DFT results

- hydroxylated monoclinic HfO2(-111), with 2.3 terminal OH and 2.3 bridging OH per nm², N atom (in C16H40N4Ta; bonded to C and Ta) of reacted Ta(NtBu)(NEt2)3 (turned into C16H40N4Ta (with H from the slab, on O)), coverage 0.57 per nm²: r2SCAN ΔSCF on r2SCAN+rVV10 geometries (remark: not checked against measurements; other products may be lower) core-level N 1s binding-energy shift (relative to N bonded to C and Ta in gaseous Ta(NtBu)(NEt2)3) -0.21 eV, initial-state part of the N 1s shift (relative to N bonded to C and Ta in gaseous Ta(NtBu)(NEt2)3) 0.59 eV, final-state (screening) part of the N 1s shift (relative to N bonded to C and Ta in gaseous Ta(NtBu)(NEt2)3) -0.80 eV
- monoclinic zirconium oxide in P2₁/c, #14, F–F defect pair (F_O–Fᵢ), charge +1, spin 1/2, on the O site with 3 Zr at a mean 2.09 Å, about C1 symmetry, nucleus: Zr with 7 O at 2.06 to 2.27 Å, 2.16 Å from the atom with the most spin: HSE06 (remark: the isotropic part is numerically unsure by about 3 MHz; the isotropic part lacks core polarization) A(⁹¹Zr) principal value (smallest in magnitude) 9.67 MHz, intermediate-magnitude principal value of the ⁹¹Zr hyperfine tensor 10.8 MHz, largest-magnitude principal value of the ⁹¹Zr hyperfine tensor 11.8 MHz
- low quartz (silicon dioxide), vacancy–H defect pair (Va_Si–Hᵢ), μ_tot(q = -1) = 0 μB, μ_tot(q = -2) = 1 μB: DD-r2SCAN (remark: one charge is never the lowest (negative U)) (1-/2-) double acceptor level above the valence band 6.04 eV, (1-/2-) double acceptor level below the conduction band 4.54 eV
- gas-phase ligand exchange MoO2I2 + Al(N(CH3)2)3 → MoO2(N(CH3)2)I + Al(N(CH3)2)2I: ωB97X-D3(BJ) S(products) − S(reactants) at 298 K and 1 bar 19.7 J/(mol K), ΔZPVE from reactants to products 1.5 kJ/mol
- reaction WF₆* → WF₅* + F* on Si-terminated tetragonal WSi₂(112) precovered with 3.2 N(CH₃)₂ per nm², 1.24 nm² surface supercell: RPBE//rev-vdW-DF2 (remark: the clean surface's value is doubtful; it binds differently on the clean surface) E_TS(covered) − E_TS(clean), both relative to the gas phase 0.67 eV
- (111)-oriented copper with 9.1 × 10¹⁴ fluorine atoms/cm² added to its bare surface, recoil ejection of Cu from the surface, out-of-plane outward kick to Cu, surface bonds 9 Cu-Cu and 2 Cu-F, 1.33 Å below the highest atom, 0.66 nm² cell, T 0 K: r2SCAN molecular dynamics (remark: this method missed its lab check on differences between elements' cohesive energies; may be off, as the trajectory didn't conserve energy well; it probably has to squeeze past another atom; from the kinematics of one elastic head-on hit from behind, so not a sputtering threshold) kinematic minimum of the He ion energy for producing the threshold recoil 26.1 eV, kinematic minimum of the Ne ion energy for producing the threshold recoil 7.96 eV, kinematic minimum of the Ar ion energy for producing the threshold recoil 6.14 eV, kinematic minimum of the Kr ion energy for producing the threshold recoil 5.94 eV, kinematic minimum of the Xe ion energy for producing the threshold recoil 6.63 eV, lowest primary electron energy able to impart the threshold recoil 147 keV
- 4H-silicon carbide, vanadium substitutional on Si neighboring a vacant Si site, 4H polytype, charge -1, spin 1, on the hexagonal site of Si and the quasi-cubic site of Si, about Cs symmetry, nucleus: Si with 4 C at 1.83 to 1.90 Å, 3.7 Å from the atom with the most spin, mean of 2 alike: DD-PBE0 on HSE06 geometries Voronoi spin population of the atom 0.004 electrons
- perovskite SrHfO3 with 1 La for Sr and 1 Li for Sr in 8 formula units, lowest arrangement found, stress-free, space group Pm, pseudocubic axes a ≤ b ≤ c: PBEsol on r2SCAN+rVV10 geometries (remark: not checked against measurements) mean Z*_aa(O) -2.75 e, mean oxygen dynamical effective charge along the b axis -2.71 e, average c-axis Born charge of oxygen -2.73 e
- H interstitial in 10:1:1 (In:Ga:Zn) amorphous In-Ga-Zn oxide, 177-atom model no. 4, E_F = E_CBM, chemical potential from ½H₂: HISS (remark: a learned potential made the glass; not checked against measurements) minimum formation energy among the sites for charge +1 -1.39 eV
- Re5 cluster on Ir(111), best structure from the search, no reaction with the substrate: RPBE (remark: the same calculation in r2SCAN+rVV10 missed its lab check) −E_form per atom of the adsorbed cluster, relative to isolated adatoms (positive = stable) 0.87 eV, detachment energy of one atom to an isolated adatom 1.37 eV, energy per metal atom referenced to the bulk phase of the metal 1.29 eV, per-atom atomisation energy of the adsorbed cluster into gas-phase atoms, leaving the clean slab 5.75 eV, E_frag (3 + 2 atoms, fragments adsorbed) 1.75 eV
- otherwise Cl-covered Ge(001) with a (2×1) reconstruction, reaction SiCl4(g) → SiCl3* + Cl* (dissociative adsorption) at the two atoms of one dimer (bare Ge and bare Ge), surface cell area 2.56 nm²: r2SCAN+rVV10 length of the newly formed Si-Ge bond in the product 2.39 Å, length of the newly formed Cl-Ge bond in the product 2.16 Å
- H-occupied O vacancy in amorphous In-Ta oxide with In:Ta = 5:1, E_F = E_C, 6 sampled sites capable of trapping electrons: HSE06 (remark: a learned potential made the glass; not checked against measurements; single trapped electrons weren't searched, and may be lower in hybrids) fraction of sites where charge state +1 has the lowest formation energy 100 %
- Bi at the bcc Mo Σ13 (510)[001] symmetric tilt boundary, Mo substitutional site, 2.2 Å off the boundary plane, 1 solute/0.76 nm²: r2SCAN (remark: this method missed its lab check) segregation energy relative to a substitutional site in bulk Mo (negative = favorable segregation) -1.30 eV
- sapphire (aluminium oxide), C substitutional on Al (CAl): DD-RSH-CAM (remark: this charge state isn't settled) C–O nearest-neighbour bond length for charge -1 1.46 Å, magnitude of the C displacement from its lattice site for defect charge -1 1.44 Å
- the aqueous cleavage of the Si-Br bond of Si(SiH3)3-Br (a cluster model of silicon after a halogen's etch) by water, no further explicit waters, etchant at 1 mol/L, direct path with no adduct: r2SCAN-D4/SMD//B3LYP-D4 (remark: this method missed its lab check) G_rel of the reactant complex (RC) at 25 °C, with the infinitely separated reactants set to zero 18.0 kJ/mol, Gibbs free energy of the product complex relative to the separated reactants at 25 °C 39.2 kJ/mol
- amorphous In-Zn-O with In:Zn = 1:3, Zn atom (bonded to 4 O; 3.91 Å from the defect) at interstitial H (charge -1; as a hydroxyl; nearest metals In at 2.5 Å, Zn at 2.5 Å, Zn at 2.6 Å, Zn at 2.6 Å and Zn at 2.7 Å): r2SCAN (remark: not checked against measurements; a learned potential made the glass; it may ionize in a larger cell; metals trap two of the electrons, and in HSE06 such forms are almost never as stable as charge +1; includes a lasting rearrangement of the glass; without the cell's charged background, about 0.2 eV higher per unit of positive charge; with the core hole its sign may differ) initial-state Zn 1s core-level binding energy shift relative to the Zn average in the defect-free film -0.24 eV, initial-state contribution to the Zn 1s binding energy shift, referenced to the same atom with no defect present -0.28 eV
- dissociation of SiH₃Cl* into SiH₂Cl* and H* on the Si-terminated C54 TiSi₂(111) surface precovered with 8.8 Br atoms/nm², 1.36 nm² surface supercell: rev-vdW-DF2 (remark: the layer has a lower arrangement that the search missed; the barrier may be too high, as the path starts above the reactants' lowest state; the surface itself rearranges; counts from the reactant's rearranged layer; the top may be too high, as its layer is in a higher form than the reactant's; the search may have missed a lower arrangement of the layer; may include a further rebuilding of the surface; the layer is metastable) stretched Si-H bond length in the TS geometry (bond breaking) 1.75 Å, modulus of the imaginary harmonic frequency of the transition structure on a rigid slab 379 cm-1, net Bader charge on the adsorbate in the activated complex -0.12 e, ZPVE correction to the forward barrier height -0.09 eV
- amorphous Ga2O3, Ga atom (neighbours O at 1.82, 1.85, 1.96 and 1.97 Å; nearest metal Ga at 3.14 Å; 3.32 Å from the defect) at an O vacancy (charge +2; the missing O was bonded to 3 Ga; nearest metals Ga at 1.6 Å, Ga at 2.5 Å, Ga at 2.7 Å, Ga at 3.2 Å and Ga at 3.3 Å): r2SCAN (remark: such values missed their lab check; a learned potential made the glass) ⁷¹Ga C_Q -21.9 MHz, η_Q 0.82
- SiF₃NH₂ + NH₃ → SiF₂(NH₂)₂ + HF (gas-phase protonolysis): transition-state theory with Eckart tunneling on r2SCAN-D4//ωB97X-D3(BJ) (remark: the same calculation in ωB97M-V missed its lab check on rates) log₁₀[k_∞(100 °C)/(cm³ molec⁻¹ s⁻¹)] -25.3, log₁₀[k_∞(200 °C)/(cm³ molec⁻¹ s⁻¹)] -23.0, log₁₀[k_∞(300 °C)/(cm³ molec⁻¹ s⁻¹)] -21.4, log₁₀[k_∞(400 °C)/(cm³ molec⁻¹ s⁻¹)] -20.2
- gas-phase reaction LaCp2(NiPr2) → LaCp2 + NiPr2: a collision-limit estimate on r2SCAN-D4//PBE0-D3(BJ) (remark: not checked against measurements) log10 of the upper limit to the high-pressure-limit rate constant (s⁻¹) at 200 °C -14.8, log10 of the upper limit to the high-pressure-limit rate constant (s⁻¹) at 300 °C -8.5, log10 of the upper limit to the high-pressure-limit rate constant (s⁻¹) at 400 °C -4.1
- an O vacancy near the interface of HfO2 on Ge(001), 0.4 Å into the amorphous HfO2 from interface 1, the upper (001) face of Ge against HfO2, at a site bonded to 2 Ge + 1 Hf: TASK (remark: one site in one model; one charge is only metastable; includes a wider rearrangement of the stack; the same calculation in HSE06 missed its lab check) ε(0/-1) − E_VBM, Ge 1.05 eV
- Si on Zn's site with added H near the interface of amorphous Al2O3 on ZnO(11-20), 2.4 Å into the ZnO from interface 1: r2SCAN (remark: one site in one model; shallow levels aren't counted) charge state stable throughout the band gap of ZnO 3 e
- amorphous In-Ga oxide (In:Ga = 2:1), O atom (bonded to 2 In and 2 Ga; 3.12 Å from the defect) at an O vacancy (charge 0; the missing O was bonded to 2 In and 2 Ga; nearest metals In at 1.7 Å, Ga at 1.7 Å, In at 2.1 Å, Ga at 2.9 Å and Ga at 3.6 Å): r2SCAN (remark: such values missed their lab check; a learned potential made the glass; includes a lasting rearrangement of the glass) ¹⁷O quadrupolar coupling constant C_Q 1.81 MHz, η_Q 0.51
- a-In–Ga–Zn–O with cation ratio In:Ga:Zn = 2:1:1, O atom (bonded to 1 In, 1 Ga and 1 Zn; 2.79 Å from the defect) at an O vacancy with one H 2.1 Å away (charge -1; as H on metal; the missing O was bonded to 2 In and 1 Ga; the metals nearest to the vacant site are Ga at 1.5 Å, In at 1.7 Å, In at 2.3 Å, Ga at 3.8 Å and In at 3.9 Å): LAK on r2SCAN geometries (remark: such values missed their lab check; a learned potential made the glass; metals trap two of the electrons, and in HSE06 such forms are almost never as stable as charge +1) ¹⁷O quadrupolar coupling constant C_Q 4.45 MHz
- w-aluminum nitride, N interstitial (Nᵢ), μ_tot(q = +2) = 1 μB, μ_tot(q = +1) = 2 μB: DD-r2SCAN (remark: such values missed their lab check) vertical emission energy for radiative electron capture at charge state +2 4.13 eV, vertical photoionization energy for hole emission from charge state +2 2.52 eV
- Ta3N5 in Cmcm, Er on Ta's site, on the 4c site with 6 N neighbours at a mean 2.08 Å: r2SCAN N_unpaired (excluding 4f, q = +3) 1, N_unpaired (excluding 4f, q = +2) 0.0
- subsurface interstitial H under the ferromagnetic Ni(111) surface, 2.1 H atoms/nm², most stable site 2.15 to 4.3 Å deep: r2SCAN+rVV10 on rescaled rev-vdW-DF2 geometries absorption energy of H relative to ½ H₂(g) (negative = exothermic) 0.16 eV
- addition channel of the gas-phase MoOCl₃ + HI reaction leading to Mo(OH)Cl₃I: PBE0-D3(BJ)//ωB97X-D3(BJ) (remark: not checked against measurements) enthalpy of the doublet transition state relative to the separated reactants at 298 K 34.3 kJ/mol
- CNH₂* → CNH* + H* on Pt(111): RPBE//rev-vdW-DF2 (remark: not checked against measurements) ΔE_r (each adsorbed species calculated separately) 0.65 eV
- SiI₃ on (110)-oriented tetragonal MoSi₂ with a mixed Mo/Si terminating layer: optB88-vdW//rev-vdW-DF2 (remark: the same calculation in rev-vdW-DF2 missed its lab check) formation energy taking HI(g), SiH₄(g) and H₂(g) as reference states -4.96 eV
- an O vacancy near the interface of amorphous Al2O3 on amorphous SiO2, 5.2 Å into the amorphous Al2O3 from interface 1: HISS (remark: one site in one model; shallow levels aren't counted; a nearby site is lower; a lower state of another sort isn't counted; includes a wider rearrangement of the stack; a lower structure may be missing) energetically favored charge state with the Fermi level at the top of the valence band of amorphous Al₂O₃ 2 e, stable charge state with the Fermi level at the conduction band minimum of a-Al₂O₃ -2 e
- zirconium mononitride in Fm-3m, #225, substitutional Ga on the Zr site at the coherent (111) twin boundary with the mirror plane on the cation layer: PBEsol on r2SCAN geometries (remark: not checked against measurements) E_seg at the site nearest the fault plane, negative for binding 0.899 eV, minimum segregation energy among sites near the fault, negative if attractive -0.076 eV